Calculated properties

Within r2SCAN+rVV10, a C atom (in C9H23HfN3; bonded to 3 H and C; one of 3 alike) of the adsorbed product of the step O-Hf(NEtMe)3* + H → O-Hf(NEtMe)2(NMeCHMe)* + H2 (earlier: Hf(NEtMe)4 binds at O-H and loses NEtMe as HNEtMe) on α-cristobalite SiO2(101) with 4.9 single silanols per nm² (coverage 0.61 per nm²) (remark: the product may have lower forms) is found to have a bond length C-H of 1.09 Å, a bond length C-C of 1.52 Å and a height above the adsorbate-free surface's top heavy atom of 3.2 Å. Within r2SCAN+rVV10, a C atom (bonded to H and 2 C, and to Mo of the surface; C-C 1.43 to 1.45 Å, C-surface Mo 2.53 Å; one of 3 alike) of intact adsorbed benzaldehyde on clean Mo(110) surface (areal coverage of 0.89 per square nanometer) is found to have a bond length C-H of 1.09 Å and a height above the adsorbate-free surface's top heavy atom of 2.2 Å.